Calculated properties

[MACE-MPA-0 (machine-learned potential)] Mn2NiMg3 (P4/mmm): shear modulus (Hill average) = 33.65 GPa, Young's modulus (Hill average) = 84.58 GPa, elastic constant C11 = 96.53 GPa, elastic constant C12 = 32.41 GPa, elastic constant C13 = 51.26 GPa, elastic constant C33 = 63.19 GPa
[PET-OMat-S (machine-learned potential)] V7Mo (I4/mmm): shear modulus (Hill average) = 17.21 GPa, Young's modulus (Hill average) = 50.01 GPa, elastic constant C11 = 200.6 GPa, elastic constant C12 = 187.6 GPa, elastic constant C13 = 139.5 GPa, elastic constant C33 = 252.4 GPa
[SevenNet-l3i5 (machine-learned potential)] HgGaSbS (R3m): shear modulus (Hill average) = 16.44 GPa, Young's modulus (Hill average) = 42.68 GPa, elastic constant C11 = 56.16 GPa, elastic constant C12 = 22.73 GPa, elastic constant C13 = 22.37 GPa, elastic constant C33 = 71.46 GPa
[MACE-MPA-0 (machine-learned potential)] Ga2Al2B3P7 (R3m): shear modulus (Hill average) = 45.56 GPa, Young's modulus (Hill average) = 118.7 GPa, elastic constant C11 = 156.9 GPa, elastic constant C12 = 70.86 GPa, elastic constant C13 = 58.06 GPa, elastic constant C33 = 217.3 GPa
[MACE-MPA-0 (machine-learned potential)] Mg7Ga (P-6m2): shear modulus (Hill average) = 17.80 GPa, Young's modulus (Hill average) = 46.26 GPa, elastic constant C11 = 63.02 GPa, elastic constant C12 = 28.08 GPa, elastic constant C13 = 23.96 GPa, elastic constant C33 = 67.69 GPa
[PET-OMat-S (machine-learned potential)] Co2GaGe (Fm-3m): shear modulus (Hill average) = 47.06 GPa, Young's modulus (Hill average) = 128.3 GPa, elastic constant C11 = 209.7 GPa, elastic constant C12 = 129.2 GPa, elastic constant C44 = 52.21 GPa, Poisson's ratio (Hill average) = 0.363
[PET-OMAD-S (machine-learned potential)] LuPd3Au (P1), P1 order with 44% unlike pairs: shear modulus (Hill average) = 46.36 GPa, Young's modulus (Hill average) = 125.5 GPa, highest zone-centre vibration of the computed cell = 165.0 cm⁻¹, energy relative to the Cm order = 6.020 meV/atom, Poisson's ratio (Hill average) = 0.354, longitudinal speed of sound in a polycrystal = 3.858 km/s
[PET-MAD-S 1.6+D3(BJ) (machine-learned potential)] ordered Cd0.25Hg0.75S (R3m): shear modulus (Hill average) = 10.94 GPa, Young's modulus (Hill average) = 30.89 GPa, elastic constant C11 = 78.49 GPa, elastic constant C12 = 51.30 GPa, elastic constant C13 = 45.32 GPa, elastic constant C33 = 82.19 GPa
[PET-MAD-S 1.6 (machine-learned potential)] Ga3AlN3P (Pm): shear modulus (Hill average) = 82.21 GPa, Young's modulus (Hill average) = 209.4 GPa, Poisson's ratio (Hill average) = 0.274, Vickers hardness (empirical estimate) = 12.41 GPa, longitudinal speed of sound in a polycrystal = 7.317 km/s, transverse speed of sound in a polycrystal = 4.083 km/s
[PET-OMat-S (machine-learned potential)] PdPt2BiTe (P2_1/m) (remark: doubtful: it relaxed to a cell whose proportions differ from the given one's by over 8%): shear modulus (Hill average) = 16.09 GPa, Young's modulus (Hill average) = 43.66 GPa, Poisson's ratio (Hill average) = 0.357, longitudinal speed of sound in a polycrystal = 2.374 km/s, transverse speed of sound in a polycrystal = 1.120 km/s, elastic Debye temperature = 134.8 K
[PET-MAD-S 1.6 (machine-learned potential)] ordered Ba0.25Sr0.25Ca0.5ZnGe (C2/m): shear modulus (Hill average) = 38.09 GPa, Young's modulus (Hill average) = 91.83 GPa, Poisson's ratio (Hill average) = 0.205, longitudinal speed of sound in a polycrystal = 4.535 km/s, transverse speed of sound in a polycrystal = 2.761 km/s, elastic Debye temperature = 315.9 K
[DFT-r2SCAN] TiW2Ga3 (Cmmm) (remark: doubtful): shear modulus (Hill average) = 47.31 GPa, Young's modulus (Hill average) = 130.2 GPa, Poisson's ratio (Hill average) = 0.376, longitudinal speed of sound in a polycrystal = 4.579 km/s, transverse speed of sound in a polycrystal = 2.044 km/s, elastic Debye temperature = 276.7 K
[DFT-PBEsol] BaMgTe2 (P4/mmm): shear modulus (Hill average) = 18.34 GPa, Young's modulus (Hill average) = 47.11 GPa, elastic constant C11 = 60.92 GPa, elastic constant C12 = 34.80 GPa, elastic constant C13 = 13.20 GPa, elastic constant C33 = 82.90 GPa
[MACE-MPA-0 (machine-learned potential)] Sr2CoH5 (I4mm): shear modulus (Hill average) = 28.45 GPa, Young's modulus (Hill average) = 71.29 GPa, elastic constant C11 = 83.47 GPa, elastic constant C12 = 38.49 GPa, elastic constant C13 = 26.60 GPa, elastic constant C33 = 83.06 GPa
[DFT-r2SCAN] AgGaGeSe4 (I-4): shear modulus (Hill average) = 18.83 GPa, Young's modulus (Hill average) = 48.06 GPa, elastic constant C11 = 51.54 GPa, elastic constant C12 = 21.18 GPa, elastic constant C13 = 31.64 GPa
[DFT-PBEsol] Ca2Ti2SnO8 (C2/m): shear modulus (Hill average) = 43.32 GPa, Young's modulus (Hill average) = 116.9 GPa, Poisson's ratio (Hill average) = 0.349, longitudinal speed of sound in a polycrystal = 6.646 km/s, transverse speed of sound in a polycrystal = 3.202 km/s
[MACE-MPA-0+D3(BJ) (machine-learned potential)] Sr2Sb2O7 (Cmcm): shear modulus (Hill average) = 66.03 GPa, Young's modulus (Hill average) = 167.4 GPa, Poisson's ratio (Hill average) = 0.268, longitudinal speed of sound in a polycrystal = 6.104 km/s, transverse speed of sound in a polycrystal = 3.439 km/s, elastic Debye temperature = 468.7 K
[PET-MAD-S 1.6+D3(BJ) (machine-learned potential)] KCdInCl6 (P312): shear modulus (Hill average) = 8.25 GPa, Young's modulus (Hill average) = 21.77 GPa, elastic constant C11 = 43.49 GPa, elastic constant C12 = 23.53 GPa, elastic constant C13 = 13.88 GPa, elastic constant C33 = 17.78 GPa
[DFT-PBEsol] CaHgAs (C2/m): shear modulus (Hill average) = 21.62 GPa, Young's modulus (Hill average) = 56.92 GPa, Poisson's ratio (Hill average) = 0.316, longitudinal speed of sound in a polycrystal = 3.385 km/s, transverse speed of sound in a polycrystal = 1.755 km/s, elastic Debye temperature = 200.3 K
[PET-OMat-S (machine-learned potential)] Cu2InSn (Pmc2_1): shear modulus (Hill average) = 23.14 GPa, Young's modulus (Hill average) = 62.79 GPa, energy relative to the Pmmn structure = 21.20 meV/atom, Poisson's ratio (Hill average) = 0.356, longitudinal speed of sound in a polycrystal = 3.568 km/s, transverse speed of sound in a polycrystal = 1.685 km/s
[PET-OMat-S+D3(BJ) (machine-learned potential)] Na2LiCu3C6 (R32): shear modulus (Hill average) = 19.13 GPa, Young's modulus (Hill average) = 49.43 GPa, elastic constant C11 = 37.90 GPa, elastic constant C12 = 20.68 GPa, elastic constant C13 = -6.64 GPa, elastic constant C33 = 384.6 GPa
[PET-OMAD-S (machine-learned potential)] RbNiO6I (P312): shear modulus (Hill average) = 28.65 GPa, Young's modulus (Hill average) = 73.36 GPa, elastic constant C11 = 157.6 GPa, elastic constant C12 = 63.09 GPa, elastic constant C13 = 19.77 GPa, elastic constant C33 = 58.58 GPa
[PET-OMat-S (machine-learned potential)] Pr2MnIr2 (C2/m): shear modulus (Hill average) = 26.22 GPa, Young's modulus (Hill average) = 72.14 GPa, highest zone-centre vibration of the computed cell = 236.9 cm⁻¹, Poisson's ratio (Hill average) = 0.376, longitudinal speed of sound in a polycrystal = 3.471 km/s, transverse speed of sound in a polycrystal = 1.549 km/s
[PET-MAD-S 1.6 (machine-learned potential)] Sc2AlSe (R3m): shear modulus (Hill average) = 41.14 GPa, Young's modulus (Hill average) = 104.1 GPa, elastic constant C11 = 116.1 GPa, elastic constant C12 = 43.05 GPa, elastic constant C13 = 56.68 GPa, elastic constant C33 = 124.5 GPa
[DFT-PBEsol] PbSb2O6-type NiSb2O6: shear modulus (Hill average) = 68.57 GPa, Young's modulus (Hill average) = 178.1 GPa, elastic constant C11 = 306.9 GPa, elastic constant C12 = 148.6 GPa, elastic constant C13 = 82.52 GPa, elastic constant C33 = 171.8 GPa
[MACE-MPA-0 (machine-learned potential)] MnPd5 (Cmmm): shear modulus (Hill average) = 52.53 GPa, Young's modulus (Hill average) = 140.3 GPa, Poisson's ratio (Hill average) = 0.336, longitudinal speed of sound in a polycrystal = 4.482 km/s, transverse speed of sound in a polycrystal = 2.228 km/s, elastic Debye temperature = 299.5 K
[PET-OMAD-S (machine-learned potential)] Au2CuIn (P4/mmm): shear modulus (Hill average) = 9.93 GPa, Young's modulus (Hill average) = 28.94 GPa, energy relative to the Pmmn structure = 30.82 meV/atom, Poisson's ratio (Hill average) = 0.457
[PET-OMat-S (machine-learned potential)] ordered Mn8Sn0.5Ge0.5 (C2/m): shear modulus (Hill average) = 56.65 GPa, Young's modulus (Hill average) = 151.2 GPa, Poisson's ratio (Hill average) = 0.335, longitudinal speed of sound in a polycrystal = 5.160 km/s, transverse speed of sound in a polycrystal = 2.571 km/s, elastic Debye temperature = 380.3 K
[PET-OMAD-S (machine-learned potential)] Zn5HgS6 (P1): shear modulus (Hill average) = 32.96 GPa, Young's modulus (Hill average) = 86.76 GPa, Poisson's ratio (Hill average) = 0.316, longitudinal speed of sound in a polycrystal = 4.721 km/s, transverse speed of sound in a polycrystal = 2.449 km/s, elastic Debye temperature = 310.7 K
[SevenNet-l3i5 (machine-learned potential)] HfPd7 (Fm-3m), at 3 GPa: shear modulus (Hill average) = 62.50 GPa, Young's modulus (Hill average) = 170.0 GPa, elastic constant C11 = 251.6 GPa, elastic constant C12 = 178.2 GPa, elastic constant C44 = 89.29 GPa, Poisson's ratio (Hill average) = 0.360
[MACE-MPA-0 (machine-learned potential)] K2UO4 (Cmmm): shear modulus (Hill average) = 19.27 GPa, Young's modulus (Hill average) = 49.17 GPa, Poisson's ratio (Hill average) = 0.276, longitudinal speed of sound in a polycrystal = 3.891 km/s, transverse speed of sound in a polycrystal = 2.165 km/s, elastic Debye temperature = 256.4 K
[DFT-r2SCAN] elpasolite Cs2NaInF6: shear modulus (Hill average) = 21.81 GPa, Young's modulus (Hill average) = 55.46 GPa, elastic constant C11 = 65.94 GPa, elastic constant C12 = 27.64 GPa, elastic constant C44 = 23.80 GPa